[PBE0-D3(BJ)//ωB97X-D3(BJ)] gas-phase dissociative electron attachment e⁻ + C5Me5H → C9H13⁻ (SMILES CC1=C(C)C(C)=C(C)[CH]1) + CH3, parent molecule: pentamethylcyclopentadiene (remark: not checked against measurements): thermodynamic energy threshold E_thr at 0 K = 1.53 eV
[B2GP-PLYP-D3(BJ)//ωB97X-D3(BJ)] gas-phase dissociative electron attachment e⁻ + CrO2H(OiPr) → CrO2H⁻ + OiPr (remark: not checked against measurements; the double hybrid and the other functionals disagree): thermodynamic energy threshold E_thr at 0 K = 2.17 eV
[ωB97M-V//ωB97X-D3(BJ)] gas-phase dissociative ionization e⁻ + Mo(EtCp)2 → Mo(EtCp) + EtCp⁺ + 2 e⁻ (remark: not checked against measurements; a ground state's spin is unsure): thermodynamic energy threshold E_thr at 0 K = 13.48 eV
[r2SCAN-D4//ωB97X-D3(BJ)] gas-phase dissociative ionization e⁻ + (SiMe2OMe)2O → CH3Si(O)(CH3)OCH3 + SiMe2(OMe)⁺ + 2 e⁻, parent molecule: 1,3-dimethoxytetramethyldisiloxane (remark: not checked against measurements): thermodynamic energy threshold E_thr at 0 K = 11.80 eV
[r2SCAN-D4//ωB97X-D3(BJ)] the gas-phase dissociative ionization e⁻ + i-C4H10 → tBu + H⁺ + 2 e⁻, parent molecule: isobutane: thermodynamic energy threshold E_thr at 0 K = 17.38 eV
[CCSD(T)//ωB97X-D3(BJ)] the gas-phase ion-pair formation e⁻ + CF3C≡CH → CF2CCH⁺ + F⁻ + e⁻, parent molecule: 3,3,3-trifluoropropyne (remark: not checked against measurements): thermodynamic energy threshold E_thr at 0 K = 9.87 eV
[PBE0-D3(BJ)//ωB97X-D3(BJ)] process InH2(OH)(g) + e⁻ → InH(OH)(g) + H⁺(g) + 2e⁻ (remark: not checked against measurements): thermodynamic energy threshold E_thr at 0 K = 16.44 eV
[CCSD(T)//ωB97X-D3(BJ)] gas-phase ion-pair formation e⁻ + SeH(SMe) → Se(SMe)⁺ + H⁻ + e⁻ (remark: not checked against measurements; spin-contaminated): thermodynamic energy threshold E_thr at 0 K = 10.50 eV
[ωB97M-V//ωB97X-D3(BJ)] the gas-phase dissociative electron attachment e⁻ + InMe2(nBu) → InMe2⁻ + nBu (remark: not checked against measurements): thermodynamic energy threshold E_thr at 0 K = 1.35 eV
[r2SCAN-D4//ωB97X-D3(BJ)] gas-phase ion-pair process e⁻ + RuH(PF3)2 → RuH(PF3)⁺ + PF3⁻ + e⁻ (remark: not checked against measurements): thermodynamic energy threshold E_thr at 0 K = 9.87 eV
[PBE0-D3(BJ)//ωB97X-D3(BJ)] gas-phase dissociative electron attachment e⁻ + n-C3F7OCH3 → CH3OCF2CFCF3 + F⁻, parent molecule: heptafluoropropyl methyl ether (remark: not checked against measurements): thermodynamic energy threshold E_thr at 0 K = 1.58 eV
[r2SCAN-D4//ωB97X-D3(BJ)] gas-phase dissociative electron attachment e⁻ + MgEt(NH2) → MgEt + NH2⁻ (remark: not checked against measurements): thermodynamic energy threshold E_thr at 0 K = 2.79 eV